r2SCAN+rVV10 gives pyridine(ads) on the bare (111) facet of Pt (molecular adsorption, coverage 0.94 nm⁻²) a shortest adsorbate–surface C–Pt distance of 2.15 Å, a shortest adsorbate–surface N–Pt distance of 2.13 Å, a largest change in C–C bond distance upon adsorption of 0.081 Å and a largest-magnitude change in C-N bond length on adsorption (signed) of 0.054 Å.